First-principles data

When the elementary step CH₃CH₂C(C)O* + * → CH₃CHC(C)O* + H* on Mo(321) is calculated with r2SCAN+rVV10//rev-vdW-DF2 (remark: the same calculation in rev-vdW-DF2 missed its lab check), the activation energy from the adsorbed reactant is 0.53 eV.
We ran rev-vdW-DF2 on the H-elimination step cyclo[C(CHC)CH(O)CHCHCHCH]* → cyclo[C(CHC)CH(O)CCHCHCH]* + H* on an Ru(101̄5) slab (remark: this method missed its lab check) and found that its activation energy from the adsorbed reactant is 1.56 eV.